DFT results

crystal, space group, case, theory, remark, result, experiment
Ba4SrGaAl5, P-6m2, -, GGA-PBEsol, -, D(E) averaged from about 0.4 eV below to about 0.4 eV above E_F 0.666 states/eV per atom, -
CaMg2InO, "P4/mmm, no. 123", -, DFT-LDA, -, mean atomic volume 18 A^3/atom, -
As2O3, -, "germanium substituting for arsenic (Ge_{As}) (site 2 of 2) in a sheet, 1 in 8", PET-OMat-S (machine-learned potential), -, ΔE_sub 0.5 eV, -
CsCl-type RhIn, -, "ruthenium substituting for indium (Ru_{In}), 1 in 16", GGA-PBEsol, -, cell length a 3.181 Å; mean dopant–neighbour distance over the 8 closest atoms 2.748 Å; ΔV_atom/V_atom -0.781 %, -
ordered Zr0.625Ti0.375N, "Cmm2, no. 35", "tantalum substituting for zirconium (Ta_{Zr}) (site 1 of 4), 1 in 10", GGA-PBEsol, -, ΔE_sub 1.3 eV, -
CdI3, "C2, no. 5", "neutral cadmium-site vacancy (V_{Cd}), 32-atom cell, Cd-rich", GGA-PBEsol, -, E_f 2.8 eV, -
PtNi4CuAl4 (010), "Amm2, no. 38", 5.7 Å film, r2SCAN meta-GGA, -, electron work function 4.8 eV, -
Ir5Ge7, "I4mm, no. 107", "neutral iridium on the germanium site (Ir_{Ge}) (site 3 of 3), 36-atom cell, Ge-rich", SCAN+rVV10, doubtful: it includes the strain energy of another functional's geometry, E_f 2.8 eV, -
IrAsTe, Pmn21, -, r2SCAN meta-GGA, -, mean atomic volume 21 A^3/atom, -
MgZnS2, I-42d, "(110) surface, 7.8 Å film", r2SCAN+D4, -, EA 3.0 eV, -
2H-BaNiO3, P63/mmc, "Ir substituting for Ni, 1 in 6", r2SCAN meta-GGA, -, total magnetization of the cell 1.003 μ_B; max. atomic spin moment m_s 0.714 μ_B, -
MoIr3Al2, P4/mmm, "(110) surface, 12.2 Å film", MS-B86bl, doubtful: it includes the strain energy of another functional's geometry, surface energy per unit area 2.7 J/m^2, -
RhAl2, P-62m, "(10-10) surface, 18.4 Å film", r2SCAN meta-GGA, -, average nearest-neighbor distance 2.540 Å; vertical distance between the film's topmost and bottommost nuclei 16.92 Å; minimum nearest-neighbour distance 2.452 Å, -
WCo, P63/mmc, "Al substituting for Co, 1 in 18", HSE06 hybrid DFT, -, ΔE_sub -1.2 eV, -
VMnFeCo (110), "F-43m, no. 216", 8.0 Å film, r2SCAN meta-GGA, doubtful, surface energy per unit area 2.5 J/m^2, -
Sr2Au3Ga, "Pmm2, no. 25", "zinc substituting for gallium (Zn_{Ga}), 1 in 4", r2SCAN meta-GGA, -, cell length a 4.056 Å; unit-cell edge length b 4.627 Å; cell length c 8.076 Å; mean dopant–neighbour distance over the 3 closest atoms 2.580 Å; ΔV_atom/V_atom 0.189 %, -
ordered Mg0.75Zn0.25Se, "P-43m, no. 215", "antimony substituting for selenium (Sb_{Se}), 1 in 16", r2SCAN meta-GGA, -, cell length a 5.915 Å; mean dopant–neighbour distance over the 4 closest atoms 2.734 Å; ΔV_atom/V_atom 1.886 %, -
Sc2SbTe, "R3m, no. 160", -, PET-OMat-S (machine-learned potential), -, lowest q = 0 optical phonon frequency ν_opt (minus sign if imaginary) 101.1 cm-1, -
Cs2VF4, "I4/mmm, no. 139", "sulfur substituting for fluorine (S_{F}) (next to 1 V), 1 in 20", r2SCAN meta-GGA, not the ground state, cell length a 4.260 Å; cell length c 15.26 Å; ΔV_atom/V_atom 3.471 %, -
MgPt6Sn, "P4/mmm, no. 123", -, GGA-PBEsol, -, D(E) averaged from about 0.4 eV below to about 0.4 eV above E_F 0.607 states/eV per atom, -
V8Co, "I4/mmm, no. 139", "neutral cobalt on the vanadium site (Co_{V}) (next to 1 Co and 13 V), 27-atom cell, Co-rich", r2SCAN meta-GGA, -, E_f -0.4 eV, -
NiSiO3 (001), "C2/c, no. 15", 9.7 Å film, HSE06 hybrid DFT, -, net spin moment 0.4 Bohr magnetons per atom, -
NaCrSe2, R3m, -, rMS-RPBEl, -, direction-averaged hole mass m_h (harmonic mean) 1.143 m_e; max. atomic spin moment m_s 3.115 μ_B, "NaCrSe2 (R-3m): ordered moment 2.3 μB (for Cr, neutron diffraction)"
Li3Ba3SbBi2, "P-62m, no. 189", -, GGA-PBEsol, -, formation energy -0.9 eV per atom, -